We ran HSE06 on r²SCAN geometries on an O atom (bonded to 1 In, 1 Ga and 1 Zn; 2.64 Å from the defect) at an O vacancy (charge 0; the missing O was bonded to 2 In and 1 Ga; nearest metals Ga at 1.9 Å, In at 1.9 Å, In at 2.4 Å, Zn at 3.3 Å and Zn at 3.4 Å) in a-InGaZnO₄ at a low density of 4.75 g/cm³ (remark: such values missed their lab check; a learned potential made the glass; the structure isn't a minimum in HSE06) and found that its ¹⁷O C_Q is 5.17 MHz.